First-principles data

| Compound | Space group | System | Theory | Result |
|---|---|---|---|---|
| rhombohedral ScInO3 | #161 | (11-20) face, 10.8 Å slab | PBE | ionization energy 6.57 eV |
| hexagonal HgZn2S3 | #186 | substitutional indium impurity at the mercury site, substitution level 1/6 | PW91 | substitution energy 0.15 eV |
| monoclinic ordered ZnGa0.5AlIn0.5O4 | #12 | - | MACE-MPA-0+D3(BJ) (machine-learned potential) | formation energy -2.30 eV/atom |
| CuPt-ordered InP0.5As0.5 | - | (11-20) face, 10.6 Å slab | PET-MAD-S 1.6 (machine-learned potential) | surface energy 0.64 J/m2 |